Relaxed structures from a DFT study of the aqueous cleavage of the Ge-Si bond of Ge(SiH3)2(OH)-SiH3 (a cluster model of SiGe) by HF with H3O⁺; 3 further explicit waters, its parts already together

They can include metastable forms and fragments. Learned potentials proposed many of the starting structures.

The reactants' complex (1 F, 1 Ge, 20 H, 5 O and 3 Si atoms, charge +1, singlet), relaxed in B3LYP-D4 in a continuum of water:
30
pbc="F F F"
O 1.232 0.035 0.408
Ge 0.555 1.002 -1.068
Si -1.552 -0.083 -1.452
Si 0.395 3.29 -0.348
Si 2.165 0.645 -2.818
F -0.149 -3.911 0.084
O -0.379 -0.439 2.36
O -2.015 1.53 2.694
O -1.766 -2.479 1.712
O 1.787 -2.529 -0.259
H 2.06 0.415 0.748
H -2.443 0.109 -0.282
H -1.335 -1.532 -1.685
H -2.165 0.533 -2.655
H -0.694 3.444 0.65
H 1.685 3.703 0.261
H 0.103 4.139 -1.531
H 2.334 -0.814 -3.038
H 1.674 1.286 -4.064
H 3.47 1.241 -2.432
H 0.677 -3.317 -0.082
H 0.27 -0.226 1.599
H -1.006 0.356 2.483
H -1.243 -3.035 1.089
H -1.927 2.203 2
H -1.854 2.006 3.525
H -2.563 -2.222 1.222
H -0.946 -1.257 2.081
H 2.038 -2.505 -1.197
H 1.593 -1.586 -0.008

The products' complex (1 F, 1 Ge, 20 H, 5 O and 3 Si atoms, charge +1, singlet), relaxed in B3LYP-D4 in a continuum of water:
30
pbc="F F F"
O -1.107 0.645 -0.923
Ge 0.453 1.57 -0.829
Si -0.187 3.807 -0.219
Si 2.017 0.839 -2.518
Si 1.934 -2.134 0.96
F 1.177 0.923 0.73
O -2.183 -2.489 0.733
O -2.307 0.017 1.255
O -0.999 -1.957 -1.726
O -0.466 0.678 2.92
H 0.681 -1.923 1.721
H -0.877 4.435 -1.37
H -1.095 3.697 0.948
H 1.038 4.563 0.136
H 3.364 0.84 -1.901
H 1.632 -0.521 -2.959
H 1.954 1.797 -3.647
H 1.731 -1.775 -0.463
H 2.307 -3.57 1.039
H 3.031 -1.322 1.539
H -2.283 -1.007 1.145
H -1.729 -2.433 -0.142
H -1.636 0.271 1.989
H -1.505 -2.194 -2.52
H -0.094 -2.264 -1.899
H -1.883 0.361 0.387
H -1.564 -2.962 1.312
H -1.02 -0.268 -1.302
H -0.621 1.536 3.345
H 0.238 0.837 2.257

The products' complex (1 F, 1 Ge, 20 H, 5 O and 3 Si atoms, charge +1, singlet), relaxed in B3LYP-D4 in a continuum of water:
30
pbc="F F F"
O 0.502 0.289 -1.853
Ge -0.028 1.962 -1.189
Si 1.388 2.473 0.699
Si -2.438 2.095 -1.372
Si -1.877 -0.518 2.047
F 0.62 2.954 -2.547
O 0.074 -3.162 0.186
O 2.726 -0.618 -1.066
O 2.021 -1.577 1.383
O -1.012 -1.692 -1.767
H -0.175 -0.527 -1.816
H 1.171 1.427 1.724
H 2.791 2.482 0.223
H 0.98 3.806 1.2
H -2.731 3.034 -2.479
H -2.96 0.739 -1.658
H -2.948 2.608 -0.081
H -0.684 -0.89 2.845
H -2.676 -1.729 1.737
H -2.706 0.449 2.806
H 1.435 -0.057 -1.548
H 0.738 -2.63 0.682
H -0.676 -2.252 -1.01
H -0.522 -3.525 0.859
H 3.426 0.051 -1.003
H 2.571 -0.94 -0.142
H 2.684 -2.039 1.921
H 1.656 -0.889 1.963
H -1.916 -1.433 -1.525
H -1.434 0.111 0.78

An intermediate (1 F, 1 Ge, 20 H, 5 O and 3 Si atoms, charge +1, singlet), relaxed in B3LYP-D4 in a continuum of water:
30
pbc="F F F"
O -0.095 -0.596 2.468
Ge -1.153 -0.18 0.671
Si -3.312 -0.507 1.667
Si -0.311 2.066 0.729
Si -0.213 -1.964 -0.628
F -0.6 1.092 -3.201
O 1.592 1.609 -2.356
O -2.357 0.408 -1.287
O 2.945 -0.088 -0.683
O 2.455 -0.568 2.025
H -0.336 -1.429 2.907
H -3.912 0.814 1.975
H -4.182 -1.24 0.715
H -3.162 -1.291 2.919
H -0.72 2.804 -0.487
H -0.895 2.715 1.93
H 1.165 2.049 0.851
H 0.512 -1.416 -1.797
H 0.709 -2.763 0.214
H -1.33 -2.82 -1.1
H 0.341 1.281 -2.835
H 2.034 0.946 -1.765
H 2.21 1.762 -3.089
H 3.829 0.315 -0.66
H -2.943 -0.273 -1.654
H -1.765 0.677 -2.029
H 2.615 -0.427 1.061
H 3.08 -0.94 -1.129
H 0.915 -0.623 2.333
H 2.885 -1.412 2.234

An intermediate (1 F, 1 Ge, 20 H, 5 O and 3 Si atoms, charge +1, singlet), relaxed in B3LYP-D4 in a continuum of water:
30
pbc="F F F"
O -0.284 -0.061 1.646
Ge 1.456 0.11 1.346
Si 2.566 -2.039 1.213
Si 2.147 2.366 1.859
Si 1.965 0.316 -1.913
F -0.878 -2.416 0.889
O -0.914 0.309 -2.008
O -2.112 -1.833 -1.036
O -2.018 1.504 0.2
O -4.043 -0.36 -0.016
H -0.587 -0.998 1.424
H 2.245 -2.601 -0.117
H 4.015 -1.785 1.366
H 2.018 -2.847 2.323
H 2.546 2.366 3.283
H 0.975 3.23 1.599
H 3.282 2.664 0.958
H 1.522 -0.957 -2.503
H 3.409 0.277 -1.578
H 1.611 1.545 -2.643
H -1.512 -2.138 -0.124
H -1.302 0.923 -1.338
H 1.307 0.438 -0.528
H -1.233 0.62 -2.869
H -1.604 -1.094 -1.497
H -2.934 -1.365 -0.685
H -2.051 2.431 0.48
H -1.394 1.051 0.817
H -3.46 0.43 0.09
H -4.737 -0.088 -0.636

An intermediate (1 F, 1 Ge, 20 H, 5 O and 3 Si atoms, charge +1, singlet), relaxed in B3LYP-D4 in a continuum of water:
30
pbc="F F F"
O -1.31 0.9 -0.325
Ge -0.24 0.648 -1.716
Si -0.445 -1.491 -2.825
Si 0.466 2.836 -2.454
Si 2.537 0.008 0.138
F -0.812 -1.96 2.369
O -0.163 1.985 1.917
O -0.064 -0.062 3.547
O 0.588 -2.036 -0.012
O -2.697 -1.146 0.589
H -0.476 -1.073 2.928
H 0.892 -2.114 -2.863
H -0.898 -1.144 -4.195
H -1.469 -2.285 -2.117
H 0.716 3.631 -1.231
H 1.694 2.651 -3.259
H -0.645 3.39 -3.26
H 3.237 -1.164 -0.415
H 3.376 1.227 0.04
H 1.97 -0.14 1.485
H 1.405 0.354 -0.836
H -0.711 2.719 2.235
H -1.826 0.09 -0.017
H -0.611 1.66 1.099
H -0.125 0.755 2.953
H -0.634 0.109 4.315
H 1.006 -2.902 -0.119
H 0.123 -2.08 0.848
H -2.792 -1.839 -0.084
H -2.094 -1.527 1.265
